LaRhSn [C2/m] by r2SCAN meta-GGA -> volume per atom 24 A^3/atom
Na2Se2 [P63/mmc] by r²SCAN+rVV10 -> mean Bader atomic volume of sodium 9.7 Å^3, mean Bader atomic volume of selenium 39.7 Å^3
CdSnSbAs [R3m] by r²SCAN+rVV10 -> d_NN(Sn–As) 2.57 Å, d_NN(Cd–As) 2.61 Å, d_NN(Sn–Sb) 2.87 Å
HfV2O6 [Cm] by r²SCAN+U shifted to the HSE06 gap -> refractive index in the long-wavelength limit 2.23, ion-clamped dielectric constant 4.98, optical constant n at 589 nm 2.31, birefringence in the long-wavelength limit 0.151, double refraction for 589 nm light 0.181, Abbe number 18
Hf2Zn2Ga [Cmmm] by r2SCAN meta-GGA -> unscreened Drude plasma frequency ħω_p 3.62 eV, minimum unscreened plasma energy over polarizations 3.26 eV, energy of the lowest plasmon mode 16.33 eV, solar absorptance of an opaque sample 45 %, visible light transmittance of a 10 nm film 25 %, spectral width of the indefinite-permittivity range 0.00 eV
Y8As3PS3 [R-3m] by r2SCAN meta-GGA -> reflectance at 450 nm 26 %, reflectance at 550 nm 19 %, reflectance at 633 nm 23 %, reflectance at 650 nm 26 %
NiSe2O5 [Pbcn] by HSE06 hybrid DFT -> maximum absolute local magnetic moment on Ni (atomic-sphere integration) 1.74 μB
Ti2InSn [P4/mmm] by r2SCAN meta-GGA -> elastic shear modulus 55.7 GPa, elastic modulus 139 GPa, Poisson's ratio 0.25, calculated density 7.08 g cm⁻³, bulk modulus −V(∂P/∂V) 92.0 GPa, elastic anisotropy index Aᵁ 0.66
Mg6IrGa2 [P-62m] by r2SCAN meta-GGA -> C11 125 GPa, C12 36.1 GPa, C13 34.2 GPa, C33 97.6 GPa, C44 36.3 GPa
BaCu2SnSe3S [P1] by r²SCAN+rVV10 -> d_NN(Cu–S) 2.21 Å, d_NN(Cu–Se) 2.34 Å, d_NN(Sn–S) 2.46 Å, d_NN(Ba–Se) 3.32 Å
RbCaMn2I8 [P-3] by r²SCAN+U+rVV10 -> V_zz at the Rb nucleus -0.07 ×10²¹ V/m², η_Q(Rb) 0.00, absolute value of the nuclear quadrupole coupling constant of rubidium 0.215 MHz, highest-frequency Rb NQR line 0.107 MHz, V_zz at the Ca nucleus -0.43 ×10²¹ V/m², η_Q(Ca) 0.00
Rb3NpSn2Te6 [C2/m] by r²SCAN+rVV10 -> volume per atom 38 A^3/atom
Y2Pd9Zn [P4/mmm] by r2SCAN meta-GGA (remark: metallic, and in good metals electrons carry most of the heat) -> K/μ 3.18, longitudinal elastic wave velocity (v_l) 4.49 km/s, transverse acoustic velocity 2.12 km/s, Debye-averaged speed of sound 2.38 km/s, T_D 280 K, glass limit of κ_lat 0.75 W/m-K
Ba2AuInO4 [P4/mmm] by r2SCAN meta-GGA -> C11 166 GPa, C12 56.3 GPa, C13 51.8 GPa, C33 200 GPa, C44 3.3 GPa, C66 48.4 GPa
Sc6Zn2CO [Fm-3m] by r2SCAN meta-GGA -> solar absorptance of an opaque sample 53 %, visible light transmittance of a 10 nm film 26 %, mean imaginary dielectric constant ε₂ due to interband transitions at wavelengths of 800 to 2500 nm 18
Sc5TiPd6 [Immm] by r2SCAN meta-GGA -> mean net atomic charge of Sc from Bader analysis 1.60 e, mean net atomic charge of Ti from Bader analysis 1.46 e, mean net atomic charge of Pd from Bader analysis -1.58 e